Simulation summary

Compound  Symmetry  Theory  Remark  Calculated Eg [eV]
PrOs4Si2  P4_2/mnm  PBE  4f levels left out  0.0